Calculated properties

Q: What does r2SCAN+rVV10 give for La4PI5 (Pmmn)?
A: The volume per atom is 37.0 Å3/atom.

Q: What does r2SCAN meta-GGA give for LaPtSn (Cmc21, orthorhombic)?
A: The shear modulus of elasticity is 30 GPa and the Young modulus is 81 GPa.

Q: What does the Bethe-Salpeter equation (on r2SCAN's bands) give for CsLaTiO4 (P4/nmm, tetragonal)?
A: The BSE binding energy of the lowest singlet exciton is 0.572 eV and the exciton singlet–triplet splitting is 6.3 meV.

Q: What does DFT (PBE) give for Ho2MgSi2 (P4/mbm)?
A: The volume per atom is 21.4 Å3/atom.

Q: What does r2SCAN meta-GGA give for BaRh4Ge2Sb (P4/mmm, tetragonal)?
A: The volume per atom is 19.7 Å3/atom.

Task: estimate the r2SCAN meta-GGA result for Na2Li2CaP2 (R-3m, rhombohedral).
Answer: volume per atom 19.5 Å3/atom

Task: estimate the HSEsol result for Be5Ga4B6S20 (I-4, tetragonal).
Answer: volume per atom 15.4 Å3/atom

Q: What does DFT (PBE) give for NbReNi2B2 (Pmc21)?
A: The volume per atom is 10.6 Å3/atom.

Task: estimate the r2SCAN meta-GGA result for CsK2MnH6 (I4/mmm, tetragonal).
Answer: theoretical density 2.85 g/cc, energy above the lowest-energy combination of other phases 45 meV/atom and cohesive energy of the solid 2.16 eV/atom

Task: estimate the r2SCAN meta-GGA result for HfBeBi (R-3m).
Answer: magnetization M 0.00 μ_B/atom

Q: What does r2SCAN meta-GGA give for KLiMgSi (F-43m)?
A: The E_f is 0.05 eV/atom.

Q: What does r2SCAN meta-GGA give for Pr2Dy3Au4 (P63/mcm)?
A: The volume per atom is 26.2 Å3/atom.

Q: What does r2SCAN meta-GGA give for La2AuZn2Si (P-6m2)?
A: The magnetization M is 0.00 μ_B/atom.

Task: estimate the r2SCAN meta-GGA result for Be2B2O5 (P21, monoclinic).
Answer: theoretical density 3.11 g/cc and cohesive energy of the solid 6.53 eV/atom

Q: What does r2SCAN meta-GGA give for Sr2YWO6 (P21/c, monoclinic)?
A: The maximum local magnetic moment is 0.37 μ_B, the magnetization is 0.00 T and the energetic preference for ferromagnetism over the lowest-lying alternative ordering is -4 meV per magnetic atom.

Task: estimate the r2SCAN meta-GGA result for Mn2Nb(CN)8 (P422, tetragonal).
Answer: calculated E_gap 1.00 eV

Q: What does r2SCAN meta-GGA give for Y2O2S (P63/mmc)?
A: The theoretical density is 4.86 g/cc, the energy above the lowest-energy combination of other phases is 12 meV/atom and the cohesive energy of the solid is 6.88 eV/atom.
In the lab, Y2O2S (P-3m1) shows a density of 4.86 g/cm³.

Task: estimate the HSE06 hybrid DFT result for 15R-ZnS.
Answer: calculated E_gap 3.46 eV
When ZnS (zincblende, F-43m) is measured, the band gap is 3.54 eV (300 K, direct).

Task: estimate the r2SCAN meta-GGA result for NaSr3TaO6 (R-3c).
Answer: calculated E_gap 4.40 eV

Q: What does r2SCAN meta-GGA give for Ca2MnO3 (Fddd, orthorhombic)?
A: The maximum local magnetic moment is 4.28 μ_B, the magnetization is 0.00 T and the energetic preference for ferromagnetism over the lowest-lying alternative ordering is -10 meV per magnetic atom.

Task: estimate the r2SCAN meta-GGA result for Hf3Co4Si4 (Immm) (no spin).
Answer: theoretical density 9.78 g/cc, cohesive energy of the solid 5.88 eV/atom and total density of states (TDOS) at E_F 0.696 per eV per atom

Q: What does r2SCAN meta-GGA give for KAuO2 (Pmmm, orthorhombic)?
A: The theoretical density is 7.01 g/cc and the cohesive energy of the solid is 3.40 eV/atom.
Experiment gives it a density of 7.06 g/cm³ (X-ray powder diffraction).

Q: What does HSE06 hybrid DFT give for KNiF4 (P21/c)?
A: The calculated E_gap is 3.00 eV.

Q: What does r2SCAN meta-GGA give for Sc7Os2Te2 (Imm2, orthorhombic)?
A: The E_f is -0.73 eV/atom.